Cr4ZrSe8 in P-3m1, spins ferromagnetic by vdW-DF2 => electronic DOS in a window of about ±0.4 eV centered on the Fermi energy 0.374 states/eV per atom, spin polarization P close to the Fermi level 58.76 %, largest atomic spin magnetic moment 2.786 Bohr magnetons
Pd9Fe2Hf in No. 123 by HSE12s => electronic DOS in a window of about ±0.4 eV centered on the Fermi energy 0.300 states/eV per atom, spin polarization P close to the Fermi level -18.87 %, largest atomic spin magnetic moment 4.073 Bohr magnetons
Ga2ZnY3 in No. 139, -3% (001) biaxial strain by PBEsol => electronic DOS in a window of about ±0.4 eV centered on the Fermi energy 0.599 states/eV per atom, strain energy 11.25 meV per atom, average of the two in-plane principal stresses (tension taken as positive) -2.399 GPa
Ga2Ru8TaZr5 in No. 10, +0.8% (100) biaxial strain by PBEsol => electronic DOS in a window of about ±0.4 eV centered on the Fermi energy 0.300 states/eV per atom, strain energy 2.074 meV per atom, average of the two in-plane principal stresses (tension taken as positive) 2.608 GPa
SnV2HfS8 in No. 10, in the unit cell of TiV2SnS8 by rVV10 => electronic DOS in a window of about ±0.4 eV centered on the Fermi energy 0.508 states/eV per atom, spin polarization P close to the Fermi level 65.51 %, isotropic shear modulus μ (Hill approximation) 27.55 GPa, E_Hill 69.97 GPa, largest atomic spin magnetic moment 1.049 Bohr magnetons, Poisson's ratio (Voigt–Reuss–Hill average) 0.270
SrFeN2 in Cmce, +2.25% biaxial strain in the (100) plane by r2SCAN => electronic DOS in a window of about ±0.4 eV centered on the Fermi energy 0.597 states/eV per atom, strain energy 8.632 meV per atom, average of the two in-plane principal stresses (tension taken as positive) 4.385 GPa
Sn4ZnAlIn4Mg2 in No. 23, -1.5% equibiaxial strain in (010), other strain components zero by r2SCAN (remark: doubtful) => electronic DOS in a window of about ±0.4 eV centered on the Fermi energy 0.331 states/eV per atom, strain energy 4.031 meV per atom
ZrTi7Au2Ag2 in I4mm, +0.75% biaxial strain in the (001) plane by r2SCAN => electronic DOS in a window of about ±0.4 eV centered on the Fermi energy 0.669 states/eV per atom, strain energy 0.469 meV per atom, average of the two in-plane principal stresses (tension taken as positive) 0.724 GPa
Nb4W2Si3Ge in Imma by HSE06 => electronic DOS in a window of about ±0.4 eV centered on the Fermi energy 0.457 states/eV per atom
Fe6TiGe4Si2 in No. 191, uniaxial strain ∥ [1-100]: +1.5% by r2SCAN (remark: doubtful: the run may have ended in a false, metastable or unconverged electronic or spin state) => electronic DOS in a window of about ±0.4 eV centered on the Fermi energy 0.536 states/eV per atom, largest atomic spin magnetic moment 2.405 Bohr magnetons
C12H36Br2P4Tc in No. 121, 1 GPa by r2SCAN+rVV10 => electronic DOS in a window of about ±0.4 eV centered on the Fermi energy 0.051 states/eV per atom, spin polarization P close to the Fermi level -99.18 %, largest atomic spin magnetic moment 0.817 Bohr magnetons
Pb4Si7C in P3m1 by r2SCAN => electronic DOS in a window of about ±0.4 eV centered on the Fermi energy 0.181 states/eV per atom
Mn5FeC2 in Pmn21 by AM05 => electronic DOS in a window of about ±0.4 eV centered on the Fermi energy 1.178 states/eV per atom
Ni7PtCoFe3 in No. 47 by PBEsol => electronic DOS in a window of about ±0.4 eV centered on the Fermi energy 0.850 states/eV per atom, spin polarization P close to the Fermi level -55.31 %, isotropic shear modulus μ (Hill approximation) 113.1 GPa, E_Hill 291.0 GPa, largest atomic spin magnetic moment 2.891 Bohr magnetons, Poisson's ratio (Voigt–Reuss–Hill average) 0.286
BaLuP2O8 in P-3m1, +2% biaxial strain in the (0001) plane, other dimensions held by optB86b-vdW => electronic DOS in a window of about ±0.4 eV centered on the Fermi energy 0.817 states/eV per atom
Hg3ZnP8 in No. 12, +1.5% equibiaxial strain in (100), other strain components zero by LDA (remark: doubtful: a control may not isolate what it is meant to, or may not be quite as described) => electronic DOS in a window of about ±0.4 eV centered on the Fermi energy 0.189 states/eV per atom